Q: What does HISS give for Te on O's site in monoclinic HfO2 in P21/c (on the O site with 3 Hf neighbours at a mean 2.08 Å, net spin 1 μB at charge +1 and 0 μB at charge 0) (remark: it has rearranged away from the named sites; one charge is never the lowest (negative U); such values missed their lab check)?
A: The lattice relaxation energy in charge state +1, starting from the relaxed structure of charge state 0 is 1.04 eV, the dimensionless Huang–Rhys coupling constant S for the defect relaxing in charge state +1 from its charge 0 geometry is 37, the accepting-mode phonon energy ħΩ for charge state +1, along the +1/0 configuration coordinate is 22 meV, the lattice relaxation energy in charge state 0, starting from the relaxed structure of charge state +1 is 1.20 eV, the dimensionless Huang–Rhys coupling constant S for the defect relaxing in charge state 0 from its charge +1 geometry is 42 and the accepting-mode phonon energy ħΩ for charge state 0, along the +1/0 configuration coordinate is 24 meV.